crystal, symmetry, case, functional, shortest B–O distance among the neighbors of B and of its initial site [Å], B–O bond-stretching force constant (closest O atom among the neighbours of B and of its original site) [eV/Å²], distance r(B–O) to the 2nd nearest of the O atoms adjacent to B or to its site before relaxation [Å], k_stretch(B–O) for the 2nd nearest O neighbouring B or its starting site [eV/Å²], interatomic distance from B to its 3rd nearest O among the neighbours of B and of its original site [Å], stretching constant k(B–O) for the 3rd nearest O among atoms neighboring B or its starting site [eV/Å²]
bixbyite indium sesquioxide, "Ia3̄, no. 206", "substitutional B on the In site, C2-symmetric In site, charge +2, B relaxed off the site", DFT-HSE06, 1.45, 13.7, 1.49, 11.6, 1.51, 6.4